DFT results

rSCAN gives rhombohedral barium metatitanate (remark: doubtful: it includes the strain energy of another functional's geometry) a ΔE relative to Amm2 of -0.08 meV/atom. PBE predicts that Ba2SnTiO6 in Fm-3m has a ΔE relative to Amm2 of 0.89 meV/atom. PBEsol predicts that BaSrZr2O6 in P4/mmm, #123 has a ΔE relative to Amm2 of 0.34 meV/atom. PBEsol predicts that lead zirconate titanate 50/50 in P4mm, #99 has a ΔE relative to Amm2 of -11.89 meV/atom.